Calculated properties

Within DFT (r2SCAN), SrNbO2N (strontium niobium oxynitride) in P4mm, #99 is found to have a N-site Vzz of -3.64 ×10²¹ V/m², an electric field gradient asymmetry η at the nitrogen nucleus of 0.00, a magnitude of the N quadrupole coupling constant of 1.80 MHz and a highest N NQR frequency of 1.35 MHz.
Rb2NaAl2(PO4)3 in P2_1/c, #14 was studied in DFT (r2SCAN), where its Na-site Vzz equals -0.71 ×10²¹ V/m², its electric field gradient asymmetry η at the sodium nucleus equals 0.54, its magnitude of the Na quadrupole coupling constant equals 1.80 MHz and its highest Na NQR frequency equals 0.941 MHz.
AlPO4 (aluminium phosphate) in P2_1, #4 was studied in DFT (r2SCAN), where its Al-site Vzz equals 0.27 ×10²¹ V/m², its electric field gradient asymmetry η at the aluminum nucleus equals 0.70, its magnitude of the Al quadrupole coupling constant equals 0.972 MHz, its highest Al NQR frequency equals 0.270 MHz, its P-site Vzz equals 0.45 ×10²¹ V/m² and its electric field gradient asymmetry η at the phosphorus nucleus equals 0.22.
Sr4PSe2Cl in I4/mmm was studied in r²SCAN+rVV10, where its P-site Vzz equals -1.99 ×10²¹ V/m², its electric field gradient asymmetry η at the phosphorus nucleus equals 0.00, its Se-site Vzz equals 1.51 ×10²¹ V/m², its electric field gradient asymmetry η at the selenium nucleus equals 0.00, its Cl-site Vzz equals 0.162 ×10²¹ V/m² and its electric field gradient asymmetry η at the chlorine nucleus equals 0.00.
V4MnRu3 in P4/mmm, #123 was studied in DFT (r2SCAN), where its Mn-site Vzz equals 0.03 ×10²¹ V/m².
Within r²SCAN+U, NaFeZr2F11 in C2/m is found to have a Na-site Vzz of 1.73 ×10²¹ V/m², an electric field gradient asymmetry η at the sodium nucleus of 0.21, a magnitude of the Na quadrupole coupling constant of 4.35 MHz, a highest Na NQR frequency of 2.19 MHz, a Fe-site Vzz of 19.3 ×10²¹ V/m² and an electric field gradient asymmetry η at the iron nucleus of 0.11.
C9H7BN10 in P-1 was studied in r²SCAN+rVV10, where its B-site Vzz equals 0.42 ×10²¹ V/m², its electric field gradient asymmetry η at the boron nucleus equals 0.79, its magnitude of the B quadrupole coupling constant equals 0.416 MHz and its highest B NQR frequency equals 0.229 MHz.
YCo2Ga5 in Immm, #71 was studied in DFT (r2SCAN), where its Y-site Vzz equals 7.29 ×10²¹ V/m², its electric field gradient asymmetry η at the yttrium nucleus equals 0.17, its Co-site Vzz equals 1.17 ×10²¹ V/m², its electric field gradient asymmetry η at the cobalt nucleus equals 0.11, its magnitude of the Co quadrupole coupling constant equals 11.8 MHz and its highest Co NQR frequency equals 2.53 MHz.